Our DFT code (PBE) run on W Σ5(210) STGB with B–C co-segregation finished: grain boundary energy (GBE) = -2.33 J m-2, embrittling potency ΔE_emb = -0.409 eV per solute, GB expansion = 0.717 angstrom
VASP (PBEsol) run on Mo Σ5(310) STGB with B–N co-segregation finished: grain boundary energy (GBE) = -1.42 J m-2, embrittling potency ΔE_emb = -0.123 eV per solute, GB expansion = 0.565 angstrom
Our DFT code (PBE) run on C-segregated Σ5(310) GB in W finished: grain boundary energy (GBE) = 0.749 J m-2, segregation energy E_seg of the most weakly bound solute atom = -2.88 eV, GB expansion = 0.380 angstrom
VASP (PBEsol) run on Al Σ5(210) grain boundary with two Co atoms finished: grain boundary energy (GBE) = -0.324 J m-2, segregation energy E_seg = -1.04 eV per solute, GB expansion = 0.640 angstrom
VASP (PBEsol) run on Mo Σ5(310) STGB with B–C co-segregation finished: grain boundary energy (GBE) = -1.78 J m-2, separation work = 5.83 J m-2, GB expansion = 0.461 angstrom
VASP (PBEsol) run on Co Σ5(310) with B and W finished: grain boundary energy (GBE) = -0.688 J m-2, separation work = 5.97 J m-2, GB expansion = 1.03 angstrom
PBE run on Al Σ5(310) STGB with Co–Y co-segregation finished: grain boundary energy (GBE) = -0.875 J m-2, separation work = 2.06 J m-2, segregation energy E_seg = -1.07 eV per solute, segregation energy E_seg of the most weakly bound solute atom = -0.738 eV
VASP (PBEsol) run on Ru Σ7(21-30) with B and C finished: grain boundary energy (GBE) = -0.186 J m-2, separation work = 5.52 J m-2, embrittling potency ΔE_emb = 0.208 eV per solute
VASP (PBEsol) run on C-segregated Σ5(210) GB in Mo finished: grain boundary energy (GBE) = -0.147 J m-2, segregation energy E_seg of the most weakly bound solute atom = -2.85 eV, GB expansion = 0.389 angstrom
Our DFT code (PBE) run on Ru Σ7(21-30) GB + B + Zr finished: grain boundary energy (GBE) = -0.225 J m-2, separation work = 4.85 J m-2, embrittling potency ΔE_emb = 0.108 eV per solute
PBE run on Al Σ5(210) STGB with Cu–Ni co-segregation finished: grain boundary energy (GBE) = -0.171 J m-2, separation work = 2.03 J m-2, segregation energy E_seg of the most weakly bound solute atom = -0.703 eV, GB expansion = 0.788 angstrom
VASP (PBEsol) run on (10-12) twin grain boundary of ruthenium with two B impurity atoms finished: grain boundary energy (GBE) = -0.478 J m-2, separation work = 5.62 J m-2, embrittling potency ΔE_emb = 0.741 eV per solute
PBE run on Ag Σ5(310) with Be finished: grain boundary energy (GBE) = -0.069 J m-2, separation work = 1.76 J m-2, segregation energy E_seg of the most weakly bound solute atom = -1.01 eV, GB expansion = 0.537 angstrom
Our DFT code (PBE) run on Cu Σ5(210) with two B finished: grain boundary energy (GBE) = -0.500 J m-2, segregation energy E_seg = -1.27 eV per solute, GB expansion = 0.556 angstrom
Our DFT code (PBE) run on Ag Σ5(310) with B and Y finished: grain boundary energy (GBE) = -0.301 J m-2, separation work = 1.65 J m-2, GB expansion = 1.21 angstrom
VASP (PBEsol) run on Al Σ11(113) GB with C and N solutes finished: grain boundary energy (GBE) = -0.187 J m-2, segregation energy E_seg = -0.429 eV per solute, GB expansion = 0.394 angstrom
PBE run on Al Σ5(310) STGB with Mg–Pd co-segregation finished: grain boundary energy (GBE) = -0.191 J m-2, separation work = 1.93 J m-2, segregation energy E_seg = -0.524 eV per solute, segregation energy E_seg of the most weakly bound solute atom = -0.556 eV
Our DFT code (PBE) run on Σ11(113) grain boundary in aluminum with segregated copper finished: grain boundary energy (GBE) = 0.261 J m-2, separation work = 1.67 J m-2, segregation energy E_seg of the most weakly bound solute atom = 0.066 eV, GB expansion = 0.513 angstrom
PBE run on Σ7(21-30) GB in Ti with two segregated B solutes finished: grain boundary energy (GBE) = -0.157 J m-2, separation work = 3.46 J m-2, segregation energy E_seg = -0.892 eV per solute